DFT results

crystal & case & theory & remark & energy of substitutional Cl relative to the lowest-energy Cl configuration there [eV] & relative energy of the substitutional Cl–vacancy pair on Cu sites, referenced to the most stable Cl state there [eV] & relative energy of the Cl interstitial or interstitialcy, referenced to the most stable Cl state there [eV] \\
\hline
Cl diffusion along the coincidence interface of Cu(111) with Si-terminated 3C-SiC(111) & 13:9 coincidence cell, rotation angle 13.9°, SiC strained by -1.4% and -1.4% & RPBE & the same calculation in r2SCAN missed its lab check; an idealized interface & 0.00 & 0.11 & 1.85 \\